Simulation summary

[CrO3F2]2- (solvent: water), triangular bipyramid, multiplicity 1
functional: B3LYP-D4/C-PCM with no outer waters
chromium–fluorine bond length: 1.964 angstrom
Cr–O_oxo distance: 1.616 angstrom